Simulation summary

HSE06 run on monoclinic ordered TiNiGe0.75Si0.25 (Pm, #6), Au_{Ni} (site 1 of 4), substituted fraction x = 1/8 finished: near-Fermi-level density of states (DOS, window half-width ≈ 0.4 eV) = 0.373 states/eV per atom
PBEsol run on tetragonal ordered BaMg0.5Zn1.5Si2 (P-4m2, #115), K_{Ba}, substituted fraction x = 1/8 finished: ΔE_sub = 1.9 eV
PBEsol run on triclinic ordered Cu2CdSi0.5Ge0.5Se2Te2 (P1, #1) (remark: doubtful: the gap is so narrow that the bands may be crossed or inverted) finished: calculated energy band gap = 0.0 eV
SOGGA run on Y8C3NS4 (R-3m), neutral S vacancy (site 2 of 2), 32-atom cell, from the pure elements (remark: doubtful: it includes the strain energy of another functional's geometry) finished: ΔEf = 4.6 eV